MnTh2Se5 in C2/c by r²SCAN+rVV10 -> effective mass of holes at 9° to the bc-plane normal 0.47 m0, hole mass along the b-axis 0.90 m0, m* of holes at 9° from the c-axis 1.3 m0
LaCu6In6 in Immm by r2SCAN meta-GGA -> volume-specific absorption cross-section σ_abs/V of a small sphere in H₂O (400–700 nm) 14 μm²/μm³, volume-specific absorption cross-section σ_abs/V of a small sphere in H₂O (700–1350 nm) 4.1 μm²/μm³
C15H17NO in P21 by r²SCAN+rVV10 shifted to the HSE06 gap -> photon energy at which the direct absorption coefficient reaches 1 μm⁻¹ 4.89 eV, theoretical onset–gap separation (E_onset − E_gap) 0.06 eV, photon energy at which the direct absorption coefficient reaches 10 μm⁻¹ 5.10 eV, α_dir(589 nm) 0.00 per μm, ideal solar cell efficiency η (thickness L = 0.5 μm, direct absorption) 0.0 %
LaMg11Zn in C2/m by r2SCAN meta-GGA -> reflectivity (450 nm) 75 %, reflectivity (550 nm) 76 %, reflectivity (633 nm) 78 %, reflectivity (650 nm) 78 %
AgCu5S4 in Pmmn by HSE06 hybrid DFT -> theoretical electronic band gap 0.0 eV
CuGa4PdSr2 in Amm2 by r2SCAN meta-GGA -> (ρλ)_max (worst transport axis) 20.0 ×10⁻¹⁶ Ω m²
ordered Cs0.5K0.5TlBr2 in P2/m by r²SCAN+rVV10 -> Bader partial charge averaged over Cs sites 0.82 e, Bader partial charge averaged over K sites 0.85 e, Bader partial charge averaged over Tl sites 0.68 e, Bader partial charge averaged over Br sites -0.76 e
Y2Ni in Pnma by r2SCAN meta-GGA -> ⟨V_Bader⟩(Y) 19.1 Å^3, ⟨V_Bader⟩(Ni) 32.7 Å^3
CoPdZr6 in I4/mmm by r²SCAN+SOC -> orbital moment μ_L of Co for spins parallel to the c axis 0.055 μB, orbital moment μ_L of Pd for spins parallel to the c axis -0.003 μB, local orbital moment on Co for spin quantisation along the a axis 0.058 μB, local orbital moment on Pd for spin quantisation along the a axis 0.008 μB
UNiGa5 in P4/mmm by r2SCAN meta-GGA -> reflectivity (450 nm) 56 %, reflectivity (550 nm) 58 %, reflectivity (633 nm) 60 %, reflectivity (650 nm) 60 %
AcGaNpO6 in P312 by r2SCAN meta-GGA -> net magnetization 0.1 μB/atom
C12H8MoN2O4Zn in P21/m by r²SCAN+rVV10 shifted to the HSE06 gap -> refractive index n along [010] at λ = 589 nm 1.73, refractive index at 589 nm for light polarized at 26° to a 2.12, principal refractive index at 589 nm (axis inclined 15° to c) 2.36
S2Se2Y3 in C2/m by r²SCAN+rVV10 -> ΔH_f -2.3 eV atom⁻¹
Ir2Pt in P-3m1 by r2SCAN meta-GGA -> ⟨V_Bader⟩(Ir) 14.4 Å^3, ⟨V_Bader⟩(Pt) 14.9 Å^3
Co2Ge2U in I4/mmm by r2SCAN meta-GGA -> per-atom electron population of the occupied Ge(4s) states 1.3, E_F-referenced center of mass of the occupied Ge 4s partial DOS -9.34 eV, per-atom electron population of the occupied Ge(4p) states 2.9, E_F-referenced center of mass of the occupied Ge 4p partial DOS -3.50 eV
Ca5Ga3 in I4/mcm by r2SCAN meta-GGA -> average volume per atom 29 Å³ per atom